Simulation summary

Compound; Space group; Method; Result; observed
RuY5Sb2; Pnma; r2SCAN+rVV10; "antimony 5p occupation number per atom 3.9; barycentre of the filled part of the Sb 5p band referenced to the Fermi energy -3.12 eV"; -
YInS2; R3m; r2SCAN+rVV10; "⟨V_Bader⟩(Y) 14.3 Å^3; ⟨V_Bader⟩(In) 28.2 Å^3; ⟨V_Bader⟩(S) 29.7 Å^3"; -
Ga2AuPtLa; P4/nmm; DFT (r2SCAN); "real part of the dielectric constant at a wavelength of 633 nm -4.9; imaginary part of the dielectric function at 633 nm 17"; -
Rh2Mg3La7; Cm; DFT (r2SCAN); mean atomic volume 30 Å³/atom; -
Ni2S3; R-3; DFT (r2SCAN); calculated energy band gap 0.0 eV; -
C9H8N2O; P-1; r2SCAN + spin-orbit coupling; "valence-band spin splitting 0.00 meV; α (VB spin splitting) 0.00 eV Å; magnitude of the conduction-band spin splitting 0.00 meV; coefficient α of the linear-in-k spin splitting in the conduction band 0.00 eV Å"; -
PdGeF6; P-31c; DFT (r2SCAN); "⟨V_Bader⟩(Pd) 14.7 Å^3; ⟨V_Bader⟩(Ge) 5.4 Å^3; ⟨V_Bader⟩(F) 12.8 Å^3"; -
SnVSe2; P63/mmc; DFT (r2SCAN); magnitude of m_s(V) with SOC 1.23 μB; -
Ir3Ni13; Amm2; DFT (r2SCAN); "d(log moment)/d(log volume) 1.70; modulus of hydrostatic compression 232 GPa"; -
Sn4AsTe7; P-3m1; r2SCAN+rVV10; "reflection dip wavelength λ_dip 510 nm; reflectance at the dip minimum 56 %"; -
Ti3Mn2Au; P4/mmm; DFT (r2SCAN); electronic density of states N(E_F) with SO coupling 0.78 per eV per atom; -
α-SeO2; -; r2SCAN+rVV10 shifted to the HSE06 gap; "refractive index in the long-wavelength limit 1.98; ε_∞ 3.93; index of refraction n for 589 nm light 2.03; birefringence Δn at long wavelengths 0.093; 589 nm birefringence 0.104; Abbe number 30"; refractive index = 1.76 (at 589 nm), size of the birefringence = 0.03 (at 589 nm)
Pb2KF5; Cmcm; r2SCAN shifted to the HSE06 gap + spin-orbit coupling; "refractive index in the long-wavelength limit 1.61; ε_∞ 2.58; index of refraction n for 589 nm light 1.64; birefringence Δn at long wavelengths 0.007; 589 nm birefringence 0.014; Abbe number 26"; -
ZnCuHfMg; F-43m; DFT (r2SCAN); "modulus of rigidity 55.4 GPa; E 141 GPa; Poisson ratio 0.28; density 8.45 g/cm³; modulus of hydrostatic compression 105 GPa; A_U 1.0"; -
Ba2Ca12Ga7; P-6; DFT (r2SCAN); "mean atoms-in-molecules (AIM) charge on Ba 1.13 e; mean atoms-in-molecules (AIM) charge on Ca 1.24 e; mean atoms-in-molecules (AIM) charge on Ga -2.45 e"; -
Mo2NbTi; Fm-3m; DFT (r2SCAN); "unscreened free-carrier plasma energy ħω_p 7.75 eV; first (lowest) plasmon energy 11.00 eV; −ε′/ε″ (633 nm) 0.12; total solar absorptance of an opaque surface 32 %; luminous transmittance of a 10 nm thick film 21 %; absorptive part ε_2 of the interband dielectric function averaged from 800 to 2500 nm 38"; -